{"compound": "methylated amorphous SiO2 (a model of SiOCH), with 2.8 Si-CH3 and 1.4 OH per nm²", "system": "reaction O-[C4H12NSi]* + MoCl5 → O-MoCl4* + [C4H12NSi]Cl at a full inhibitor layer of bis(dimethylamino)dimethylsilane (bound by SiMe2(NMe2)2 + H* → SiC4H12N* + C2H7N; 0.7 per nm²), 1.45 nm² cell, gas at 10 Pa", "method": "transition-state theory on rev-vdW-DF2//r²SCAN+rVV10", "remark": "not checked against measurements; one patch of a glass that a learned potential made; the adsorbed precursor is ionized, so this holds only at about one per cell; the slab may have a lower form; with estimated vibrations", "log10 of the site-normalized net reaction rate in s⁻¹ at 250 °C, with competing channels neglected": -20.5, "log10 of the site-normalized net reaction rate in s⁻¹ at 400 °C, with competing channels neglected": -16.1, "log10 of the site-normalized net reaction rate in s⁻¹ at 550 °C, with competing channels neglected": -13.3}